DFT results

When an O atom (bonded to 2 In and 1 Ga; to 3 In and 1 Ga without the defect; 1.81 Å from the defect) at interstitial H (charge +1; as a hydroxyl; nearest metals Ga at 2.4 Å, In at 2.4 Å, Ga at 2.6 Å, Ga at 2.6 Å and In at 2.8 Å) in a-InGaO (In:Ga = 2:1) is calculated with LAK on r2SCAN geometries (remark: such values missed their lab check; a learned potential made the glass; includes a lasting rearrangement of the glass), the NQCC C_Q for ¹⁷O is -3.09 MHz.
When an O atom (bonded to 3 Ga; 3.58 Å from the defect) at interstitial H (charge +1; as a hydroxyl; nearest metals Ga at 2.4 Å, Ga at 2.4 Å, Ga at 2.9 Å, Ga at 3.1 Å and Ga at 3.7 Å) in a-GaZnO (Ga:Zn = 1:1) is calculated with r²SCAN (remark: such values missed their lab check; a learned potential made the glass), the NQCC C_Q for ¹⁷O is 5.44 MHz and the asymmetry parameter of the nuclear quadrupole interaction is 0.60.
When an O atom (bonded to 3 In and 1 Ga; 2.90 Å from the defect) at interstitial H (charge -1; as H on metal; nearest metals In at 1.9 Å, In at 2.0 Å, Zn at 2.5 Å, Ga at 2.7 Å and Zn at 3.1 Å) in a-InGaZnO (In:Ga:Zn = 2:2:1) is calculated with r²SCAN (remark: such values missed their lab check; a learned potential made the glass; usually not the lowest form at this charge; includes a lasting rearrangement of the glass), the NQCC C_Q for ¹⁷O is 1.63 MHz and the asymmetry parameter of the nuclear quadrupole interaction is 0.74.
We ran LAK on r2SCAN geometries on an O atom (bonded to 3 In; 2.53 Å from the defect) at an O vacancy holding two H (charge +2; as one H on metal and a hydroxyl; the missing O was bonded to 3 In; nearest metals In at 1.8 Å, In at 2.3 Å, In at 2.3 Å, In at 3.2 Å and In at 3.6 Å) in a-InGaZnO (In:Ga:Zn = 10:1:1) (remark: such values missed their lab check; a learned potential made the glass) and found that its NQCC C_Q for ¹⁷O is 2.99 MHz.